Simulation summary

| compound | space group | case | theory | result |
|---|---|---|---|---|
| (111)-oriented Sc₄Hf₃O₁₂ surface | P1̄ | - | r²SCAN | surface energy 1.02 J/m² |
| scheelite-type HfGeO₄ | - | Agᵢ center | r²SCAN, against HSE06's band edges | defect's donor level, below the conduction-band bottom 1.72 eV; defect's acceptor level, above the valence-band top 4.49 eV; defect's deepest level, from the nearer band edge 1.78 eV |